| Crystal | Case | Theory | Remark | Result |
|---|---|---|---|---|
| a-InGaO (In:Ga = 3:1) | O atom (bonded to 4 In; 2.88 Å from the defect) at interstitial H (charge -1; as a hydroxyl; nearest metals In at 2.5 Å, In at 2.5 Å, In at 2.6 Å, In at 2.8 Å and In at 3.2 Å) | r2SCAN meta-GGA | such values missed their lab check; a learned potential made the glass; metals trap two of the electrons, and in HSE06 such forms are almost never as stable as charge +1; includes a lasting rearrangement of the glass | electric quadrupole coupling constant C_Q of the O-17 nucleus -1.61 MHz; electric field gradient asymmetry parameter 0.73 |
| self-standing CeO2(111) film of 5 cationic layers derived from the bulk Fm-3m fluorite structure | O adatoms bound as peroxide, 2 per 51 Å² on each surface | r²SCAN+rVV10 | not checked against measurements; rough | singlet-to-triplet excitation energy 1.7 eV |
| Ta(NtBu)(NEt2)3 adsorbed on bare rutile SnO2(110) | coverage 0.58 per nm², intact | r²SCAN+rVV10 | the gap nearly closes, so it's sensitive to the cell and method | nonlocal dispersion component of E_ads -1.43 eV |
| conversion of adsorbed CH3C(O)O and adsorbed oxygen into adsorbed CH2C(O)O and adsorbed OH on Rh(100) | - | harmonic transition-state theory on rev-vdW-DF2 | this method missed its lab check on barriers | log₁₀(k1/s⁻¹), forward step, per site with θ = 1 for each adsorbed reactant, T = 200 °C 1.8; log₁₀(k1/s⁻¹), forward step, per site with θ = 1 for each adsorbed reactant, T = 300 °C 3.3; log₁₀(k1/s⁻¹), forward step, per site with θ = 1 for each adsorbed reactant, T = 400 °C 4.4; log10 of the site-normalized backward rate constant in s⁻¹ at unit coverages, 300 °C 4.9 |
| hydroxylated (-111) surface of monoclinic HfO2, bearing 2.3 terminal and 2.3 bridging OH groups per square nanometre | reaction O-SiH2(NHtBu)* + H2O → O-SiH2(OH)* + tBuNH2 (co-reactant's ligand exchange; following O-H* + SiH2(NHtBu)2 → O-SiH2(NHtBu)* + tBuNH2; the grafted Si is bonded to two O of the surface), lateral cell area of 1.31 nm² | transition-state theory on RPBE//r²SCAN+rVV10 | r2SCAN+rVV10 missed its lab check on barriers; a higher saddle may lie on the way; the barrier may be largely the molecule's release from another site | log10 r (r in s⁻¹ per free site), from the gas phase at 1 Torr and 300 °C -9.6; log10 r (r in s⁻¹ per free site), from the gas phase at 1 Torr and 400 °C -7.9; log10 of the rate coefficient in s⁻¹ for crossing the barrier out of the adsorbed state at 100 °C -12.7; log10 of the rate coefficient in s⁻¹ for crossing the barrier out of the adsorbed state at 200 °C -7.2; log10 of the rate coefficient in s⁻¹ for crossing the barrier out of the adsorbed state at 300 °C -3.7; log10 of the rate coefficient in s⁻¹ for crossing the barrier out of the adsorbed state at 400 °C -1.2 |
| a-InGaO (In:Ga = 2:1) | O atom (neighbours Ga at 2.02 Å (which has 5 O), Ga at 2.02 Å (5 O), In at 2.11 Å (5 O), In at 2.36 Å (6 O); 3.03 Å from the defect) at an O vacancy (charge 0; the missing O was bonded to 2 In and 2 Ga; nearest metals In at 1.8 Å, Ga at 1.8 Å, In at 2.1 Å, Ga at 2.3 Å and Ga at 3.7 Å) | LAK ΔSCF on r²SCAN geometries | not checked against measurements; a learned potential made the glass | oxygen 1s core-level binding energy minus its mean value in the film without defects -0.11 eV |
| ZnEt2 adsorbed on β-Si3N4(10-10) with 4.5 NH2 and 4.5 NH per nm² | molecular adsorption, coverage 0.76 nm⁻² | r²SCAN+rVV10 | - | closest bonding distance of adsorbate Zn to surface N 2.16 Å; largest Δd(Zn-C) on adsorption 0.058 Å |
| clean α-Al2O3(0001) surface | Si atom (in Cl3Si; bonded to 3 Cl) of the adsorbed product of the step SiCl3* → SiCl2* + Cl* (earlier: Si2Cl6 dissociates at its bond to SiCl3; SiCl3 = trichlorosilyl), at a coverage of 0.73/nm² | HSE06 ΔSCF on r²SCAN+rVV10 geometries | its lab check passed, but had no case like this; the product may have lower forms | Si 2p3/2 core ionization energy (relative to the vacuum level of the surface with no adsorbate, calibrated using one experimental peak) 107.36 eV |